CH₃CCHC* → CH₂CCHC* + H* on Rh(111)
functional: RPBE//rev-vdW-DF2
remark: not checked against measurements
reaction energy E_rxn, non-interacting separate adsorbates: -0.03 eV

Sb-doped W(110) (one substitutional dopant, site 4.4 Å below the surface)
functional: rev-vdW-DF2
height of Sb relative to the top atomic plane of the clean surface: -4.43 Å
Δr(Sb) relative to the lattice site: 0.01 Å
Sb–W nearest-neighbour distance: 2.79 Å
Bader charge on Sb: -0.20 e
maximum displacement of the host atoms: 0.08 Å

Ir deposition reaction Ir(CH₂CHCH₂)₃ (g) + 51/2 O₃ (g) → Ir (s) + 9 CO₂ (g) + 51/2 O₂ (g) + 15/2 H₂O (g)
functional: CCSD(T) with measured sublimation enthalpies
reaction enthalpy at 298 K: -96.09 eV

amorphous InGaZnO4 of low density (4.75 g/cm³), Zn atom (bonded to 5 O; to 4 O without the defect; 3.53 Å from the defect) at an O vacancy holding one H (charge +1; as H on metal; the missing O was bonded to 2 Ga and 1 Zn; nearest metals Zn at 2.0 Å, Ga at 2.5 Å, Ga at 3.3 Å, In at 3.6 Å and In at 3.7 Å)
functional: HSE06 on r²SCAN geometries
remark: such values missed their lab check; a learned potential made the glass; includes a lasting rearrangement of the glass
⁶⁷Zn quadrupole coupling constant (C_Q): 18.6 MHz

4H-SiC [P6₃mc], substitutional F on the C site, 4H phase, off-center F_C(h) in the +1 charge state
functional: r2SCAN meta-GGA
F off-centering distance d_off: 0.79 Å

amorphous Si₄₄N₆₂H₂₆ (a model of SiN:H at 20 at.% H concentration), reaction Si-N + NH3 → Si-NH2 + H-N of one molecule with one Si-N bond, molecule still intact beside one typical 1.75 Å bond, original first shell of the target Si: 4 N, of the leaving N: 3 Si at 116° and 125° to the bond
functional: r²SCAN+rVV10
remark: the glass is a bond-switching model
atoms-in-molecules (AIM) charge on the Si undergoing attack: 3.13 e
net Bader charge on the departing N: -2.33 e
net atomic charge of the molecule's N from Bader analysis: -1.26 e
Bader charge of the transferred hydrogen: 0.41 e

gas-phase reaction AsCl2Br → AsCl2 + Br
functional: ωB97M-V//PBE0-D3(BJ)
reaction enthalpy for bond cleavage at 298 K: 238.4 kJ mol⁻¹
ΔG (298 K, 1 bar): 200 kJ mol⁻¹
ΔG (500 K, 1 bar): 174 kJ mol⁻¹
ΔG (700 K, 1 bar): 148 kJ mol⁻¹

the reaction CH3Cl* → CH3* + Cl* on Si/Ti-terminated C54-TiSi2(131) (axes a < b < c)
functional: harmonic transition-state theory on r²SCAN+rVV10//rev-vdW-DF2
remark: the same calculation in rev-vdW-DF2 missed its lab check on barriers
log10(k_f/s⁻¹) at 200 °C: 8.7
log10(k_f/s⁻¹) at 300 °C: 9.6
log10(k_f/s⁻¹) at 400 °C: 10.3
log₁₀(k_−1/s⁻¹), reverse step, per site with θ = 1 for each reacting adsorbate, T = 300 °C: -7.1
log₁₀ of the surface reaction probability per collision from the gas phase at 300 °C: 0.0

the gas-phase dissociative ionization e⁻ + CFBrI2 → CFI2 + Br⁺ + 2 e⁻
functional: B2GP-PLYP-D3(BJ)//ωB97X-D3(BJ)
remark: this method's mean absolute error is over its lab check's limit
0 K thermochemical limit for the reaction: 14.10 eV

Ge₄Se₃S [P1̄], Al interstitial, chemically ordered alloy
functional: r²SCAN+rVV10 with HSE06 band edges
remark: a lower state may be missing; a further charge may be stable
maximum stable charge state, q_max: 3 e
minimum stable charge q_min: 1 e

zinc-blende AlAs [F4̄3m], substitutional C on the As site, lowest-energy configuration for each charge state
functional: HSE06 hybrid DFT
remark: not checked against measurements
ΔV_rel (q = -1, E_F = E_V): -29.4 Å³
charge-state -1 relaxation volume, Fermi level pinned to the conduction band edge: -25.9 Å³
strain derivative of the defect formation energy, dE_f/dε, for biaxial tension in the (001) plane, q = -1, E_F at the VBM: 145 meV/%
rate of change of formation energy with axial tensile strain, stress applied along [110] only, charge -1, electron chemical potential at the valence band maximum: 71 meV/%

amorphous mixed oxide of indium, gallium and zinc in the atomic proportions 2:2:1, Ga atom (neighbours O at 1.82, 1.82, 1.85 and 1.96 Å; nearest metal Ga at 3.17 Å), pristine structure from quench run 5
functional: r2SCAN meta-GGA
remark: not checked against measurements; a learned potential made the glass
initial-state contribution to the Ga 1s binding energy shift from the average over Ga atoms in the defect-free film: -0.16 eV

MgF2(110), reaction MgH* + F* + SiH4(g) → MgH2* + SiH3F(g) at a top Mg atom (originally bonded to 5 F), 1.58 nm² cell
functional: ωB97M-V//r²SCAN+rVV10
remark: not checked against measurements; a state may be metastable
reaction energy of the ligand's uptake: 1.41 eV

wet-etch step in which aqueous F⁻ together with NH₄⁺ breaks the Si-O bond of Si(OH)F₂-OSiH₃ (cluster model for SiO₂), 1 M pre-complexed etchant, +3 explicit H2O, associative route
functional: ωB97M-V/SMD//B3LYP-D4
remark: this method missed its lab check
electronic energy of the third intermediate (an adduct) with respect to the isolated reactants: -47.0 kJ mol⁻¹
ΔE_elec of the product complex vs. separated reactants: -80.8 kJ mol⁻¹

the Si vacancy on Ru/Si-terminated CsCl-type RuSi(110), ideal cut
functional: r2SCAN meta-GGA
remark: this method missed its lab check on pure metals' adatoms
E_m (∥ [001]): 0.66 eV
Q_∥ (E_f + E_m) for diffusion parallel to [001], stoichiometric crystal at 300 °C: 3.12 eV
migration barrier perpendicular to [001]: 1.75 eV
activation energy Q for diffusion transverse to [001], formation plus migration, at exact stoichiometry and 300 °C: 4.22 eV

an isolated pair of neutral Ar atoms, lowest electronic state found, spin-unrestricted
functional: scalar-relativistic r²SCAN
net unpaired electron count at an internuclear distance of 1.2 Å: 0.00
net unpaired electron count at an internuclear distance of 1.3 Å: 2
net unpaired electron count at an internuclear distance of 1.4 Å: 2
net unpaired electron count at an internuclear distance of 1.5 Å: 0.00
net unpaired electron count at an internuclear distance of 1.6 Å: 0.00
net unpaired electron count at an internuclear distance of 1.8 Å: 0.00